Calculated properties

compound  space group  case  functional  result
MgPd₂Cu  I4/mmm  Au_Pd defect (site 1 of 2), site fraction 1/16  PBEsol  DOS near EF (about ±0.4 eV) 0.259 states/eV per atom
Ca₂Co₄Ga₅Ge  Cm  pair in the close arrangement  r2SCAN  DOS near EF (about ±0.4 eV) 0.598 states/eV per atom; pairwise interaction energy ΔE_int (positive = repulsive) -0.098 eV
BaCaCoN₂  C2/m  S_N defect (5-fold site), S doping level: 8.33%  PBEsol  DOS near EF (about ±0.4 eV) 0.563 states/eV per atom; spin polarization near EF -34.58 %; cell spin magnetic moment 5.607 μ_B; maximum atom-resolved spin moment 0.767 μ_B
Co₄PtNiAl₂  C2/m  Sn_Al defect, site fraction 1/8  HSE06  DOS near EF (about ±0.4 eV) 0.245 states/eV per atom; spin polarization near EF 6.98 %; cell spin magnetic moment 31.08 μ_B; maximum atom-resolved spin moment 2.084 μ_B
Mg₃Pt₁₂Ag  P4/mmm  Li_Mg defect (site 1 of 2), site fraction 1/6  r2SCAN  DOS near EF (about ±0.4 eV) 0.731 states/eV per atom
Au3Cu13  Amm2  -  LDA  DOS near EF (about ±0.4 eV) 0.267 states/eV per atom
YbMgGe  Pnma  Mg_Ge⁰ defect, supercell of 24 atoms  HSE06  DOS near EF (about ±0.4 eV) 0.259 states/eV per atom
CaMgScIn  F4̄3m  Y_Sc defect, site fraction 1/8  r2SCAN  DOS near EF (about ±0.4 eV) 0.602 states/eV per atom